We ran r2SCAN+D3(BJ) on In4S2Se3Te (space group Pm, No. 6) (remark: doubtful: the gap is so narrow that the bands may be inverted) and found that its hole mass (harmonic mean over directions) is 0.472 m_e.
When Ga substituting for Ge in CaTiGeO5 (space group C2/c, No. 15) (1-in-4 replacement) is calculated with DFT-PBEsol, the net spin moment of the cell is 1 μB and the largest spin moment on one atom is 0.155 μB.
We ran optPBE-vdW on a neutral Sn vacancy in CdSn2Te3 (space group I4/mmm) (30-atom cell) and found that its density of states within about 0.4 eV of the Fermi level is 0.308 states/eV per atom.
When Sc3MnNi2 (space group P4/mmm, No. 123) is calculated with DFT-r2SCAN, the density of states within about 0.2 eV of the Fermi level is 0.815 states/eV per atom, the spin polarisation near the Fermi level is -19.84 % and the largest spin moment on one atom is 3.788 μB.
We ran DFT-PBEsol on a (001) slab of ScBiO3 (space group P21/c, No. 14) (d_slab = 3.8 Å) and found that its electron affinity is 2.1 eV.
We ran DFT-PBEsol on a (101) slab of Sc4ZrAg5 (space group P4/mmm, No. 123) (d_slab = 9.9 Å) and found that its density of states within about 0.2 eV of the Fermi level is 1.188 states/eV per atom.
We ran DFT-HSE06 on a (11-20) slab of CsHSe (space group R3m, No. 160) (d_slab = 16.8 Å) and found that its ionization energy is 5.0 eV.
When GaAlNSb (space group Cc, No. 9) is calculated with DFT-PBEsol, the shear modulus (Hill average) is 48.42 GPa, the Young's modulus (Hill average) is 124.8 GPa, the Poisson's ratio (Hill average) is 0.289, the longitudinal speed of sound in a polycrystal is 5.480 km/s and the transverse speed of sound in a polycrystal is 2.985 km/s.